Simulation summary

MEAM (force field) gives monoclinic Li$_{3}$Mg$_{2}$ (space group #12) an average volume per atom of 21.2 Å^3/atom.
PBE predicts that a (10-10)-oriented surface of trigonal CoNi$_{2}$Si$_{6}$ (space group #164) (6.5-Å-thick slab) has a calculated bandgap of 0.00 eV.
PBE gives La$_{\mathrm{Ca}}$ in C15 CaAl$_{2}$ (x_La = 12.5%) a D(E) averaged from about 0.4 eV below to about 0.4 eV above E$_{F}$ of 0.514 states/eV per atom.
PBE predicts that a (001)-oriented surface of orthorhombic Hf$_{2}$ZrC$_{3}$ (space group #71) (14.9-Å-thick slab) has a D(E) averaged from about 0.2 eV below to about 0.2 eV above E$_{F}$ of 0.324 states/eV per atom.
PBEsol gives trigonal WAlN$_{2}$ (space group #156) a K$_{0}$ of 255 GPa.
PBE+D3(BJ) predicts that orthorhombic ordered W$_{0.5}$Mo$_{0.5}$Te$_{2}$ (space group #31) has a ΔE$_{f}$ of -0.16 eV/atom.
PET-OMAD-S (machine-learned potential) predicts that orthorhombic PdAuSn$_{8}$ (space group #21) has an average volume per atom of 24.1 Å^3/atom.
revPBE gives a (11-20)-oriented surface of trigonal ordered Sc$_{0.5}$Al$_{0.5}$N (space group #156) (6.7-Å-thick slab) (remark: doubtful: it includes the strain energy of another functional's geometry) an E$_{surf}$ of 1.40 J m-2.